Simulation summary

We ran r2SCAN on r2SCAN+rVV10 geometries on a surface O atom (bonded to H, and to N of the adsorbate; accepting an H bond from O, donating an H bond to O; 0.5 Å above the adsorbate-free surface's top heavy atom) beside reacted NH (turned into H2NO (with OH from the slab, on Si)) on α-quartz SiO2(0001) with 9.7 geminal silanols per nm² (coverage 0.70 per nm²) (remark: other products may be lower) and found that its ground-state Bader charge of O is -0.89 e and its atoms-in-molecules (AIM) charge on O with the core vacancy present and its charge counted is -0.57 e.
When a surface O atom (bonded to 3 Mo, and to Ru of the adsorbate; 0.1 Å above the adsorbate-free surface's top heavy atom) beside reacted (benzene)(1,3-cyclohexadiene)ruthenium (split into C6H8Ru (on Mo and O) and C6H6 (with no bond to the surface)) on Mo(110)-(2×1) with 0.5 ML of O in threefold hollow sites (θ = 0.89 nm⁻²) is calculated with r2SCAN on r2SCAN+rVV10 geometries (remark: other products may be lower), the ground-state Bader charge of O is -1.09 e and the atoms-in-molecules (AIM) charge on O with the core vacancy present and its charge counted is -0.76 e.